r2SCAN+U predicts that orthorhombic VMgO$_{3}$ (Cmcm, No. 63) has a free path beyond which half of the heat is carried at 600 K by the Boltzmann equation in r2SCAN+U of 18.7 nm and a share of the heat-carrying phonons' scattering that is by four-phonon collisions at 600 K by the Boltzmann equation in r2SCAN+U of 31.8 %.